A 2D slab of BiSbSe$_3$ (two layers, turned 180°, Se over Bi) was studied in PBE+D3(BJ), where its calculated direct band gap equals 0.482 eV.